Simulation summary

Q: What does DFT (PBEsol) give for Ru3Co3Ni2Al4 [P2/m]?
A: The lattice constant a is 6.368 Å, the lattice constant b is 2.906 Å, the lattice constant c is 8.090 Å and the β of the conventional cell is 107.5 °.

Q: What does DFT (PBEsol) give for the (0 0 1) surface of orthorhombic CrNiP [Pnma, #62] (6.7 Å thin film) (remark: not the ground state)?
A: The work function is 4.43 eV.

Task: estimate the mBEEF result for a neutral Hf vacancy in HfZrN2 [P-6m2] (48-atom cell).
Answer: density of states within about 0.4 eV of the Fermi level 0.252 states/eV per atom

Task: estimate the r2SCAN meta-GGA result for In4Al7GeAs10Sb2 [Pm] (close pair) (remark: doubtful).
Answer: interaction energy of the pair (negative for attraction) -0.121 eV

Q: What does PET-MAD-S 1.6 (machine-learned potential) give for a neutral Ge vacancy (site 1 of 3) in SnGe3Si10 [Cm] (28-atom cell, from the pure elements)?
A: The formation energy is 3.74 eV.

Q: What does MS2 give for the (0 0 1) surface of monoclinic BeAs2 [P2_1/c, #14] (11.0 Å thin film)?
A: The computed smallest direct gap is 0.536 eV.

Task: estimate the BEEF-vdW result for DyS [Fm-3m] (remark: not the ground state).
Answer: density of states within about 0.2 eV of the Fermi level 2.905 states/eV per atom, mean Fermi velocity 0.715 10⁵ m/s, spin polarisation near the Fermi level -91.61 % and largest spin moment on one atom 4.331 μB

Task: estimate the vdW-DF3-opt2 result for tetragonal Zr4PdAu [P4/mmm, #123].
Answer: density of states within about 0.2 eV of the Fermi level 0.559 states/eV per atom

Task: estimate the SevenNet-0 (machine-learned potential) result for the neutral tin self-interstitial (Sn_i) in trigonal MgLaSn [P31m, #157] (27-atom simulation cell, with respect to the elemental phases).
Answer: formation energy 1.18 eV

Task: estimate the DFT (PBEsol) result for carbon-site boron (BC) (site 1 of 2) in monoclinic GeSiC [Cm, #8] (sublattice concentration 1/12).
Answer: density of states within about 0.4 eV of the Fermi level 0.162 states/eV per atom

Task: estimate the r²SCAN+D3(BJ) result for a neutral oxygen vacancy (VO) (3-fold site) in monoclinic TiCu3O4 [P2/m, #10] (cell size N_atoms = 32).
Answer: net spin moment of the cell 4 μB and largest spin moment on one atom 0.639 μB

Task: estimate the HSE06 hybrid DFT result for the (0 1 0) surface of monoclinic Ba2AgIn2 [C2/m, #12] (5.2 Å thin film).
Answer: computed band gap 0.00 eV

Q: What does DFT (PBEsol) give for IrGe2 [Fm-3m]?
A: The volume is 17.2 Å³/atom.

Task: estimate the optB88-vdW result for a neutral copper-on-aluminum antisite (CuAl) (next to 7 Al, 3 Cu and 2 Mo) in monoclinic TaMoCuAl8 [Cm, #8] (33-atom simulation cell, with respect to the elemental phases) (remark: doubtful: it includes the strain energy of another functional's geometry).
Answer: formation energy 0.33 eV

Task: estimate the HSE06 hybrid DFT result for the (10-10) surface of rhombohedral ScZr3Ru4 [R-3m, #166] (5.3 Å thin film).
Answer: computed band gap 0.00 eV

Q: What does HSE06 hybrid DFT give for copper-site niobium (NbCu) in θ-Al2Cu (Nb doping level: 25%)?
A: The density of states within about 0.4 eV of the Fermi level is 0.328 states/eV per atom.

Task: estimate the SOGGA result for gold-site zinc (ZnAu) (14-fold site) in rhombohedral Mg4Au3As [R-3m, #166] (sublattice concentration 1/12).
Answer: density of states within about 0.4 eV of the Fermi level 0.279 states/eV per atom

Q: What does r2SCAN meta-GGA give for a neutral copper vacancy (VCu) (site 4 of 4) in monoclinic SrCu3 [C2/m, #12] (Sr-rich environment, 36 atoms per supercell)?
A: The formation energy is 0.82 eV.

Task: estimate the DFT (PBEsol) result for the (1 0 0) surface of tetragonal Cu8Si [I4/mmm, #139] (3.8 Å thin film).
Answer: density of states within about 0.2 eV of the Fermi level 0.420 states/eV per atom

Task: estimate the OFR2 result for tetragonal Np2Se5 [P4_2/nmc, #137].
Answer: density of states within about 0.4 eV of the Fermi level 0.992 states/eV per atom, spin polarisation near the Fermi level 84.93 % and largest spin moment on one atom 3.326 μB

Task: estimate the r²SCAN+SOC result for orthorhombic Ni3CuAl4 [Pmmm, #47].
Answer: density of states within about 0.4 eV of the Fermi level 0.328 states/eV per atom

Task: estimate the HSE12s result for a neutral arsenic vacancy (VAs) in tetragonal BaNbNiAs2 [I-4m2, #119] (cell size N_atoms = 25).
Answer: density of states within about 0.4 eV of the Fermi level 0.456 states/eV per atom

Q: What does r2SCAN meta-GGA give for the (0 1 0) surface of orthorhombic YIrSi [Pnma, #62] (4.2 Å thin film)?
A: The mean distance to the nearest neighbour is 2.476 Å, the distance between the film's outermost nuclei is 2.490 Å and the shortest distance between two atoms is 2.310 Å.

Task: estimate the HSE06 hybrid DFT result for a neutral palladium-on-nickel antisite (PdNi) (site 1 of 3) in tetragonal Hf2PdNi3Al2 [P-4m2, #115] (cell size N_atoms = 32).
Answer: density of states within about 0.4 eV of the Fermi level 0.468 states/eV per atom